DFT results

## alpha-Fe, (111) facet, 8.2 Å thick film
DFT (PBE) results
average DOS within approximately ±0.2 eV of the Fermi level: 1.152 states/eV per atom
degree of spin polarisation around EF: 9.58 %
largest single-site spin moment (m_max): 2.776 Bohr magnetons

## trigonal Li5In4 (space group P-3m1), (10-10) facet, 8.2 Å thick film
DFT-LDA results
remark: doubtful: the cells may differ in a second way, such as a distortion that only some of them made, so their differences needn't come from the stated change
average DOS within approximately ±0.2 eV of the Fermi level: 0.330 states/eV per atom

## CdZnSe2 (space group R3m), (11-20) surface, 6.1 Å film
revPBE results
ionization energy: 5.5 eV

## 1T-PtSe2 (space group P-3m1), 2D slab, 3L
DFT (PBE) results
remark: doubtful
work function: 4.6 eV